DFT results

| crystal | symmetry | system | method | computed band gap [eV] | experiment |
|---|---|---|---|---|---|
| η-Sn<sub>4</sub>Au | Ccce | [001] axis strained uniaxially by +1.6% | r²SCAN | 0.0 | - |
| orthorhombic ordered Sc<sub>0.5</sub>Al<sub>0.5</sub>N | Amm2 | - | PBE0 | 2.4 | - |
| β-BeO | - | [100] axis strained uniaxially by +3% | HISS | 10.2 | unstrained BeO (P63mc): band gap 10.6 eV |
| triclinic ordered Sn<sub>0.5</sub>Ge<sub>0.5</sub>Te<sub>0.75</sub>Se<sub>1.25</sub> | P1 | - | HSE06 | 0.6 | - |